Computed values

Within DFT (r2SCAN), Fe₂HfSb (iron hafnium antimonide) in P6₃/mmc is found to have a DOS at the Fermi level (SOC included) of 0.55 per eV per atom.

Within DFT (r2SCAN), intermetallic LiPa₂Pt₃ in C2/m is found to have a DOS at the Fermi level (SOC included) of 0.89 per eV per atom.

intermetallic NbVW₂ in Immm was studied in DFT (r2SCAN), where its DOS at the Fermi level (SOC included) equals 0.80 per eV per atom and its atomization energy per atom with SOC equals 6.57 eV/atom.

Within DFT (r2SCAN), intermetallic MgGa₃Sn in Pmmn is found to have a DOS at the Fermi level (SOC included) of 0.39 per eV per atom.

Within DFT (r2SCAN), intermetallic Ba₂MgAu₆Al in R3̄m is found to have a DOS at the Fermi level (SOC included) of 0.43 per eV per atom.

TaNbC (tantalum niobium carbide) in Pnma was studied in DFT (r2SCAN), where its DOS at the Fermi level (SOC included) equals 0.18 per eV per atom and its atomization energy per atom with SOC equals 7.79 eV/atom.

Within DFT (r2SCAN), intermetallic MnPd₂Au₃ in Fddd is found to have a DOS at the Fermi level (SOC included) of 0.32 per eV per atom.

Fe₂IrSi (iron iridium silicide) in P4mm was studied in DFT (r2SCAN), where its DOS at the Fermi level (SOC included) equals 0.32 per eV per atom and its atomization energy per atom with SOC equals 5.37 eV/atom.

Within DFT (r2SCAN), intermetallic CuAgAu₆ in P4/mmm is found to have a DOS at the Fermi level (SOC included) of 0.28 per eV per atom.

Within DFT (r2SCAN), C1 Hf5 N4 in I4/m is found to have a DOS at the Fermi level (SOC included) of 0.28 per eV per atom and an atomization energy per atom with SOC of 7.45 eV/atom.

Within r2SCAN+rVV10, TaMoSb (tantalum molybdenum antimonide) in P4/nmm is found to have a DOS at the Fermi level (SOC included) of 0.54 per eV per atom.

intermetallic La₅Ni₂Au₅ in C2/m was studied in DFT (r2SCAN), where its DOS at the Fermi level (SOC included) equals 0.64 per eV per atom.

Within r2SCAN+rVV10, B1 Te5 Y6 in C2/m is found to have a DOS at the Fermi level (SOC included) of 0.49 per eV per atom.

Within DFT (r2SCAN), intermetallic Nb₁₄IrPt in Cmmm is found to have a DOS at the Fermi level (SOC included) of 0.82 per eV per atom and an atomization energy per atom with SOC of 6.49 eV/atom.

Within DFT (r2SCAN), Hf4Ti2In3 in C2/m is found to have a DOS at the Fermi level (SOC included) of 0.76 per eV per atom.

intermetallic TiNb₁₄Ir in Cmmm was studied in DFT (r2SCAN), where its DOS at the Fermi level (SOC included) equals 1.16 per eV per atom and its atomization energy per atom with SOC equals 6.36 eV/atom.

Within DFT (r2SCAN), intermetallic Y₈Ru₃Pt₂ in Cmmm is found to have a DOS at the Fermi level (SOC included) of 0.56 per eV per atom and an atomization energy per atom with SOC of 5.33 eV/atom.

Within DFT (r2SCAN), Mn2Co2NiPtGa2 in P-4m2 is found to have a DOS at the Fermi level (SOC included) of 0.26 per eV per atom.

Within DFT (r2SCAN), SrRuIrAs₂ (strontium ruthenium iridium arsenide) in I4̄m2 is found to have a DOS at the Fermi level (SOC included) of 0.36 per eV per atom.

Within DFT (r2SCAN), Y₃Rh₉Sn₃P₂ (yttrium rhodium tin phosphide) in P6̄2m is found to have a DOS at the Fermi level (SOC included) of 0.40 per eV per atom.

intermetallic Mn₂RhPt in P4/mmm was studied in DFT (r2SCAN), where its DOS at the Fermi level (SOC included) equals 0.84 per eV per atom and its atomization energy per atom with SOC equals 4.81 eV/atom.

intermetallic RuPt₂Al₃ in P4/mmm was studied in DFT (r2SCAN), where its DOS at the Fermi level (SOC included) equals 0.23 per eV per atom and its atomization energy per atom with SOC equals 5.49 eV/atom.

Within DFT (r2SCAN), intermetallic Ca₃Pt₂Zn₃ in Pnma is found to have a DOS at the Fermi level (SOC included) of 0.39 per eV per atom and an atomization energy per atom with SOC of 3.32 eV/atom.

Cu1 Se1 Te2 Tl1 Zr1 in Cmcm was studied in r2SCAN+rVV10, where its DOS at the Fermi level (SOC included) equals 0.012 per eV per atom.

intermetallic Cr₆Rh₅Pt in Immm was studied in DFT (r2SCAN), where its DOS at the Fermi level (SOC included) equals 1.02 per eV per atom and its atomization energy per atom with SOC equals 4.57 eV/atom.

Within DFT (r2SCAN), intermetallic UCoGa₅ in P4/mmm is found to have a DOS at the Fermi level (SOC included) of 0.46 per eV per atom.

intermetallic Sr₃Pt₄In₄ in Immm was studied in DFT (r2SCAN), where its DOS at the Fermi level (SOC included) equals 0.45 per eV per atom.

Within r2SCAN+rVV10, intermetallic Sr₂Au₂Bi in Cmmm is found to have a DOS at the Fermi level (SOC included) of 0.29 per eV per atom.

Within DFT (r2SCAN), Zr4SnC2As in P-6m2 is found to have a DOS at the Fermi level (SOC included) of 0.25 per eV per atom.

Within r2SCAN+rVV10, Cr₂ZrTe₄ (chromium zirconium telluride) in C2/m is found to have a DOS at the Fermi level (SOC included) of 0.35 per eV per atom.

Within r2SCAN+rVV10, KLiTiTe3 in P21/m is found to have a DOS at the Fermi level (SOC included) of 0.06 per eV per atom.

Within DFT (r2SCAN), Bi₃Pt₃O₁₁ (bismuth platinum oxide) in Pn3̄ is found to have a DOS at the Fermi level (SOC included) of 0.32 per eV per atom.